Simulation summary

With DFT-PBEsol, we obtain for SnPb3O8 (tin lead oxide) in Immm (remark: doubtful: the cell and its end members may not have kept one structure) an energy of mixing from PbO2 and SnO2 in the P42/mnm structure of 10.22 meV/atom.